Calculated properties

Ag16GaAl15Se8S24 (P1), (112) surface by r2SCAN meta-GGA -> surface formation energy 0.52 J/m²